Simulation summary

We ran AM05 on WRh₂Cu intermetallic (space group I4/mmm) and found that its density of states within about 0.4 eV of the Fermi level is 0.502 states/eV per atom.

When Pt₆AgAu intermetallic (space group P4/mmm) (superlattice, 2/2 stacking) is calculated with DFT (PBEsol), the density of states within about 0.4 eV of the Fermi level is 0.975 states/eV per atom.

We ran DFT (r2SCAN) on a two-dimensional (2D) nanosheet of AsSe₃Sn (bilayer, 0° twist, Se over deeper-lying Se) and found that its work function is 5.13 eV.

We ran EAM (force field) on TaNi2Al (space group Fm-3m) and found that its volume is 13.7 Å³ per atom.